First-principles data

formula & symmetry & system & theory & remark & result \\
\hline
trigonal BaCa$_2$RuFe$_2$O$_9$ & P3m1 & - & HSEsol & - & DOS within ~0.4 eV of E$_F$ 0.074 states/eV per atom; spin polarization ratio near the Fermi energy 89.24 %; largest on-site spin moment 3.879 μB \\
tetragonal disilicon carbide & I$\bar{4}$m2 & neutral Si vacancy defect (next to 4 C), 54-atom cell & HSE06 & - & DOS within ~0.4 eV of E$_F$ 0.135 states/eV per atom \\
Mo6PtAl & P-4m2 & neutral Mo-on-Al antisite, 32-atom cell & mBEEF & - & DOS within ~0.4 eV of E$_F$ 0.742 states/eV per atom \\
Co6HfZr2Si6 & I4/mmm & Bi substituting for Si (site 1 of 3), 4.17% Bi & r²SCAN & - & DOS within ~0.4 eV of E$_F$ 0.517 states/eV per atom \\
monoclinic Fe$_3$Sn$_4$ & C2/m & neutral native Sn interstitial, 28-atom cell & GGA-PBEsol & - & DOS within ~0.4 eV of E$_F$ 0.694 states/eV per atom; spin polarization ratio near the Fermi energy -2.52 %; net spin magnetisation per cell 1.913 μB; largest on-site spin moment 2.125 μB \\
monoclinic Cu$_2$Ni$_5$ & C2/m & - & BEEF-vdW & - & DOS within ~0.4 eV of E$_F$ 1.332 states/eV per atom; spin polarization ratio near the Fermi energy -52.31 %; largest on-site spin moment 0.529 μB \\
HfTi5N5 & P-1 & O substituting for N (site 1 of 3), 1 in 15 & r²SCAN & - & DOS within ~0.4 eV of E$_F$ 0.467 states/eV per atom \\
Nb2CrPt9 & P4/mmm & neutral Nb vacancy, 24-atom cell & r²SCAN & - & DOS within ~0.4 eV of E$_F$ 0.748 states/eV per atom; spin polarization ratio near the Fermi energy 29.83 %; net spin magnetisation per cell 6.618 μB; largest on-site spin moment 3.551 μB \\
trigonal tantalum disilicide & P3$_2$12 & Bi substitutional on Si, 1 in 18 & LDA & - & DOS within ~0.4 eV of E$_F$ 0.306 states/eV per atom \\
WInO4 & Cmmm & neutral W vacancy, 24-atom cell & r2SCAN+SOC & - & DOS within ~0.4 eV of E$_F$ 0.544 states/eV per atom \\
orthorhombic CaScNi$_2$Al$_4$ & Amm2 & Na substitutional on Ca, 1 in 4 & r²SCAN & - & DOS within ~0.4 eV of E$_F$ 0.454 states/eV per atom \\
cubic CmCd$_3$O$_4$ & Pm$\bar{3}$m & - & WC & doubtful & DOS within ~0.4 eV of E$_F$ 0.361 states/eV per atom; spin polarization ratio near the Fermi energy -68.51 % \\